{"compound": "monoclinic perovskite BiScO3", "method": "r²SCAN", "shear modulus [GPa]": 62, "Young's modulus E [GPa]": 153}
{"compound": "BiCd2SbO6", "space_group": "R3, #146", "method": "r²SCAN", "shear modulus [GPa]": 52, "Young's modulus E [GPa]": 140}
{"compound": "Mn2ZrSe6", "space_group": "P-3m1", "method": "r2SCAN+rVV10", "remark": "the magnetic order is undecided", "net magnetic moment μ [μ_B/atom]": 0.67}
{"compound": "Hf3Al4C6", "space_group": "R-3m", "method": "GGA-PBEsol", "calculated bandgap energy [eV]": 0.00}
{"compound": "ZnV2O4", "space_group": "I41/a", "method": "r2SCAN+U (on a learned potential's structures, which DFT didn't relax again where its forces were small, with any size correction from that potential's own relaxations)", "remark": "here with no correction for the supercell's size", "activation barrier for oxygen vacancy migration in three dimensions [eV]": 1.22}
{"compound": "magnesium zinc tin sulfide (Mg7Zn16SnS24)", "space_group": "Pm, #6", "method": "r2SCANh", "volume per atom [Å³/atom]": 20.9}
{"compound": "Hf2ZnAl5", "space_group": "Pbam", "system": "(031) surface", "method": "r²SCAN", "γ_surf [J m⁻²]": 1.50}
{"compound": "barium scandium oxide (Ba3Sc4O9)", "space_group": "R-3, #148", "method": "an optimally tuned hybrid (PBE-based, with a spin-orbit correction)", "calculated direct–fundamental bandgap difference (optimally tuned hybrid functional) [eV]": 0.22}
{"compound": "wurtzite-derived orthorhombic ZnSnN2", "space_group": "Pna21, #33", "method": "the study of doping limits (r2SCAN, against HSE06's band edges)", "n-type pinning energy below the CBM [eV]": -0.97, "p-type dopability limit above the valence band edge [eV]": 0.90, "larger of the doping-limit offsets EC − E_lim(n) and E_lim(p) − EV [eV]": 0.90}
{"compound": "iron cobalt silicide (Fe2Co3Si)", "space_group": "P-3m1, #164", "method": "r²SCAN", "enthalpy of formation [eV/atom]": -0.34}
{"compound": "scandium lead nitride (Sc2PbN)", "space_group": "P63/mmc, #194", "method": "r²SCAN", "net magnetic moment μ [μ_B/atom]": 0.00}
{"compound": "PbGe4Te4Se", "space_group": "R3m", "method": "HSE06", "calculated smallest direct band-gap energy Eg,dir [eV]": 0.92, "calculated E_gap with SO coupling [eV]": 0.61}